Calculated properties

When CH3CH(CH3)OH adsorbed on the N/Ti termination of TiN(100) is calculated with rev-vdW-DF2, the ΔZPE of adsorption is 0.04 eV, the q_Bader(ads) is -0.04 e, the work function change upon adsorption at one adsorbate per 1.07 nm² is -0.46 eV and the highest adsorbate normal-mode frequency (harmonic approximation) is 3487 1/cm. When CH3C(CH2)NH2 on Mo/N-terminated β-Mo2N(001) is calculated with rev-vdW-DF2, the ΔZPE of adsorption is -0.01 eV, the q_Bader(ads) is -0.69 e, the work function change upon adsorption at one adsorbate per 1.08 nm² is -0.50 eV and the highest adsorbate normal-mode frequency (harmonic approximation) is 3379 1/cm. When CH2CCCCH2 adsorbate on Ru/Si-terminated RuSi(110) in the CsCl structure is calculated with rev-vdW-DF2, the ΔZPE of adsorption is 0.08 eV, the q_Bader(ads) is -1.56 e, the work function change upon adsorption at one adsorbate per 0.97 nm² is -0.53 eV and the highest adsorbate normal-mode frequency (harmonic approximation) is 3092 1/cm. When HCl adsorbed on the Co/Si termination of CoSi2(110) is calculated with rev-vdW-DF2, the ΔZPE of adsorption is 0.04 eV, the q_Bader(ads) is 0.03 e, the work function change upon adsorption at one adsorbate per 1.21 nm² is -0.36 eV and the highest adsorbate normal-mode frequency (harmonic approximation) is 2738 1/cm.